DFT results

* the aqueous equilibrium [Co(H2O)6]³⁺ + C3H4N2 ⇌ [Co(C3H4N2)(H2O)5]³⁺ + H2O, ligand, in any protonation state: pyrazole: r²SCAN-D4/SMD//B3LYP-D4 with no outer waters (remark: the same calculation in ωB97M-V/SMD missed its lab check; the method's mean absolute error on like measurements is 8.8 log units) log10 K_assoc at T = 25 °C 7.2
* amorphous In-Ga-Zn oxide (In:Ga:Zn = 10:1:1), O atom (neighbours Zn at 2.01 Å (which has 5 O), In at 2.12 Å (5 O), In at 2.19 Å (6 O), In at 2.24 Å (6 O); 2.55 Å from the defect) at an O vacancy holding one H (charge +1; as H on metal; the missing O was bonded to 4 In; nearest metals In at 2.0 Å, In at 2.3 Å, In at 2.6 Å, In at 2.7 Å and Ga at 3.4 Å): r2SCAN meta-GGA (remark: not checked against measurements; a learned potential made the glass; without the cell's charged background, about 0.2 eV higher per unit of positive charge; with the core hole its sign may differ) O 1s binding energy shift in the initial-state approximation, relative to the O mean in the pristine film 0.02 eV, initial-state O 1s core-level binding energy shift relative to the same atom in the defect-free structure 0.42 eV
* gas-phase reaction Ba(iPr-fmd)2 → Ba(iPr-fmd) + iPr-fmd, iPr-fmd: N,N'-diisopropylformamidinato: a collision-limit estimate on ωB97M-V//PBE0-D3(BJ) (remark: not checked against measurements) common logarithm of an upper bound on the high-pressure-limit rate constant in s⁻¹ at 200 °C -24.8, common logarithm of an upper bound on the high-pressure-limit rate constant in s⁻¹ at 300 °C -16.8, common logarithm of an upper bound on the high-pressure-limit rate constant in s⁻¹ at 400 °C -11.1
* gas-phase reaction cyclo[CH(CH(CH3)2)CH2CH2CH(CH3)CH2CH2] → cyclo[C(CH3)CH2CH2CH(CH(CH3)2)CH2CH] + H2: CCSD(T)//PBE0-D3(BJ) (remark: not checked against measurements) heat of reaction, ΔH, at 298 K 106.5 kJ mol⁻¹
* gaseous Hf(OMe)4(PH3), name: tetramethoxo(phosphine)hafnium: ωB97M-V without VV10//ωB97X-D3(BJ) (remark: not checked against measurements) isotropic static electronic polarizability 20.9 Å^3
* the aqueous oxidation of the Ga-P bond of GaCl2(H2O)-PH2 (a cluster model of GaP) by H2O2, 3 further explicit waters, etchant at 1 mol/L, multistep oxidation: r²SCAN-D4/SMD//B3LYP-D4 (remark: this method missed its lab check; B3LYP-D4 and ωB97M-V disagree, so the saddle may be misplaced; the metal has fewer neighbors than in many solids, so may react far more easily than its film; the metal may hold too few waters; ωB97M-V's barriers on metals are below measured ones) Gibbs energy of activation at 25 °C taken as the largest increase from the reactants or any preceding minimum 45.2 kJ mol⁻¹, log10 of the reaction rate per bond in 1/s from the Eyring equation at 25 °C with 1 M etchant 4.9
* clean m-ZrO2(-111), ligand transfer O* + NbCl5 → O-NbCl4* + Cl*, which hands Cl to a top Zr atom (originally bonded to 6 O), 1.33 nm² slab cell: ωB97M-V//r²SCAN+rVV10 (remark: not checked against measurements) pre-reaction adsorption energy, negative for a bound state -3.63 eV, ΔE_rxn (separated reactants → product) -4.00 eV
* amorphous WO3 with an OH density of 4.1 nm⁻², as a model of native W oxide, reaction OH* + EtOH → OEt* + H2O (EtOH = ethanol), in-plane cell area 1.46 nm²: optB88-vdW//r²SCAN+rVV10 (remark: r2SCAN+rVV10 missed its lab check on barriers; one patch of a glass that a learned potential made) Ea from the adsorbed state 1.40 eV, saddle-point energy relative to the isolated reactants 0.39 eV